Hg2Sn4Se3Te3 (space group P2/m, No. 10), at a pressure of 4 GPa by r2SCAN meta-GGA => unit-cell edge length a 7.271 Å, b lattice parameter 4.227 Å, c-axis length 10.46 Å, density 7.731 g/cm3, mean nearest-neighbour (NN) spacing 2.855 Å, mean Hg-site bond distance (CN = 6) 3.014 Å
Fe4Zr3Sb2 (space group P-62m, No. 189), at a pressure of 6 GPa by GGA-PBEsol => unit-cell edge length a 6.480 Å, c-axis length 3.897 Å, density 8.678 g/cm3, mean nearest-neighbour (NN) spacing 2.458 Å, shortest bond length from Zr to its first coordination sphere 2.427 Å, longest center-to-vertex distance in the Zr coordination polyhedron 2.427 Å